According to r2SCAN+rVV10, Ag1 Ba1 Bi2 Zn1 (I-4m2) has a colour CIELAB (L*) of 74, a colour CIELAB (a*) of -1, a colour CIELAB (b*) of -6 and a colour CIELAB (C*) of 6. At the r²SCAN level, Ge1 Ni1 Ti1 (Pnma) shows a colour CIELAB (L*) of 78, a colour CIELAB (a*) of -2, a colour CIELAB (b*) of 3 and a colour CIELAB (C*) of 4.